Calculated properties

crystal, functional, remark, rate per path of hopping along the step's foot (25 °C) [s⁻¹], rate per path of hopping along the step's foot (100 °C) [s⁻¹], rate per path of hopping along the step's foot (250 °C) [s⁻¹], rate per path of hopping along the step's foot (400 °C) [s⁻¹]
single Cu adatom at a close-packed step of fcc Co(100), transition-state theory on r2SCAN+rVV10 with RPBE's prefactor, this method missed its lab check on barriers, 7.8e+06, 1.1e+08, 2.1e+09, 1.1e+10